We ran DFT-LDA on a sheet of ScSbSeTe2 [R3m] (1 layer) (remark: doubtful) and found that its E_vac − E_CBM is 3.6 eV.
We ran GGA-PBE on the (11-20) facet of Mg3SSeTe [P3m1] (t_film = 8.6 Å) and found that its E_vac − E_CBM is 3.4 eV.
When the (010) facet of orthorhombic KCNS (t_film = 13.1 Å) is calculated with r2SCAN meta-GGA, the E_vac − E_CBM is 1.6 eV.
We ran DFT-LDA on a two-dimensional (2D) nanosheet of WMoSe4 [Pmma] (1-layer) and found that its E_vac − E_CBM is 3.7 eV.
We ran PBE+D3(BJ) on the (11-20) facet of LiSbTe2 [R-3m] (t_film = 4.3 Å) and found that its E_vac − E_CBM is 3.2 eV.
When the (010) surface of CsI3 [Pnma] (13.6 Å film) is calculated with SCAN, the E_vac − E_CBM is 3.8 eV.
We ran vdW-DF-C09 on a two-dimensional (2D) nanosheet of 1T-PtSe2 [P-3m1] (layer count 3) and found that its E_vac − E_CBM is 4.9 eV.
We ran HSE06@PBE on the (10-10) surface of wurtzite ZnTe [P63mc] (7.5 Å film) and found that its E_vac − E_CBM is 3.2 eV. Experimentally, ZnTe (F-43m) has an electron affinity of 3.5 eV (300 K).
When the (010) surface of SnSi2 [Imm2] (12.3 Å film, hydrogen-capped) is calculated with GGA-PBEsol, the E_vac − E_CBM is 3.9 eV.
When the (110) facet of zinc-blende AlSb (t_film = 11.0 Å) is calculated with PBEsol+D3, the E_vac − E_CBM is 4.2 eV. Measurements on the (110) surface of AlSb (F-43m) find an electron affinity of 3.65 eV (single crystal, (110) face, photoelectric threshold minus gap).
When a two-dimensional (2D) nanosheet of Hf2Se3S [Cm] (layer count 3) is calculated with PBE+D3(BJ), the E_vac − E_CBM is 5.1 eV.
When a two-dimensional (2D) nanosheet of In2SeS [P63mc] (layer count 3) is calculated with r2SCAN+D3(BJ) (remark: doubtful), the E_vac − E_CBM is 4.5 eV.
When Nb substituting for Ta in a sheet of TaIrTe4 (25% Nb) is calculated with LAK, the E_vac − E_CBM is 4.4 eV.
When a two-dimensional (2D) nanosheet of Sb2S3 is calculated with GGA-PBE, the E_vac − E_CBM is 4.3 eV.
We ran PBE+D3(BJ) on a two-dimensional (2D) nanosheet of Bi3SbTe6 [Cm] (1-layer) and found that its E_vac − E_CBM is 4.3 eV.
We ran HSE06@PBE on a two-dimensional (2D) nanosheet of In2PBr [Pmn21] (1-layer) and found that its E_vac − E_CBM is 5.1 eV.
When a sheet of BiSb3Te6 [Cm] (2 layers) is calculated with PBE+D3(BJ), the E_vac − E_CBM is 4.3 eV.
We ran optB88-vdW on the (010) facet of orthorhombic LiGaS2 (t_film = 11.8 Å) and found that its E_vac − E_CBM is 3.8 eV.
When the (111) facet of Cs2SnI6 double perovskite (t_film = 20.0 Å) is calculated with GGA-PBEsol, the E_vac − E_CBM is 5.5 eV.
We ran GGA-PBE on the (100) surface of θ-Al2O3 [C2/m] (17.4 Å film) and found that its E_vac − E_CBM is 2.6 eV. As measured, Al2O3 (phase not stated) has an electron affinity of 1.92 eV.
When a two-dimensional (2D) nanosheet of α-PtO2 [P-3m1] (1-layer) is calculated with PBE+D3(BJ), the E_vac − E_CBM is 5.3 eV.
When the (10-10) facet of Al5GaN6 [P31m] (t_film = 4.7 Å) is calculated with HSE06@PBE, the E_vac − E_CBM is 3.1 eV.
When a two-dimensional (2D) nanosheet of 1T-HfSe2 [P-3m1] (layer count 2) is calculated with HSE06@PBE, the E_vac − E_CBM is 4.6 eV.
We ran rev-vdW-DF2 on a two-dimensional (2D) nanosheet of GeSn2S3Se3 [Cm] (layer count 2) (remark: doubtful) and found that its E_vac − E_CBM is 5.6 eV.
When a two-dimensional (2D) nanosheet of SnGeSe4 is calculated with GGA-PBE, the E_vac − E_CBM is 5.6 eV.
We ran GGA-PBE on the (010) facet of monoclinic ZrO2 [P21/c] (t_film = 5.2 Å) and found that its E_vac − E_CBM is 1.7 eV. As measured, ZrO2 (phase not stated) has an electron affinity of 2.07 eV.
When the (100) surface of HfO2 [Pca21] (7.9 Å film) is calculated with rev-vdW-DF2, the E_vac − E_CBM is 3.3 eV. In experiments on HfO2 (phase not stated), the electron affinity is 2.7 eV.
When a sheet of Ga2TeSe [P3m1] (4 layers) is calculated with r2SCAN+D3(BJ) (remark: doubtful), the E_vac − E_CBM is 5.0 eV.
When the (10-10) facet of layered hexagonal AlN (t_film = 14.3 Å) is calculated with GGA-PBE, the E_vac − E_CBM is 2.8 eV. As measured, AlN (P63mc) has an electron affinity of 1.9 eV.
We ran GGA-PBEsol on the (010) surface of diaspore (HAlO2) [Pnma] (4.3 Å film) and found that its E_vac − E_CBM is 4.6 eV.
When a two-dimensional (2D) nanosheet of SnGeS4 [I41/a] (1-layer) is calculated with DFT-LDA, the E_vac − E_CBM is 4.6 eV.
We ran vdW-DF-cx on the (100) facet of TaPO5 [P4/nmm] (t_film = 16.2 Å) and found that its E_vac − E_CBM is 5.0 eV.